Computed values

hexagonal lanthanum sesquioxide in P-3m1, Al incorporated on the La sublattice complexed with a missing O atom, charge -1, spin 1/2, on the O site with 4 La at a mean 2.39 Å, about Cs symmetry, nucleus: La with 7 O at 2.36 to 2.77 Å, 4.01 Å from the atom with the most spin, mean of 2 alike by DFT-HSE06 (remark: hardly checked against measurements for such a metal; the orbital term is left out, and may be large; the isotropic part lacks core polarization) → smallest-magnitude principal value of the HFC tensor A(¹³⁹La) 7.14 MHz, intermediate-magnitude principal value of the ¹³⁹La hyperfine tensor 7.48 MHz, principal ¹³⁹La hyperfine coupling of largest magnitude 8.05 MHz